an Y₃Pd₂Au₃(10-10) slab in P-62m was studied in r2SCAN, where its specific surface energy equals 1.23 J/m².
Within r2SCAN+U, an Ag₂CuFeO₄(20-1) slab in C2/m is found to have a specific surface energy of 0.72 J/m².
The (01-11) surface of SbTe2 in P-3m1 was studied in r2SCAN+rVV10, where its specific surface energy equals 0.29 J/m².
Within r2SCAN, a Pd₄SiAs(102) slab in Pnma is found to have a specific surface energy of 1.23 J/m².
The (103) surface of Mg4AuHg3 in P4/mmm was studied in r2SCAN, where its specific surface energy equals 0.73 J/m².
Within r2SCAN, a glaserite-type Rb₃YV₂O₈(0001) slab is found to have a specific surface energy of 0.35 J/m².
A (100) slab of SrLaO₂(O₂) in Amm2 was studied in r2SCAN+rVV10, where its specific surface energy equals 0.87 J/m².
Within r2SCAN, an YNiZn(100) slab in Pnma (treated as non-magnetic) is found to have a specific surface energy of 1.49 J/m².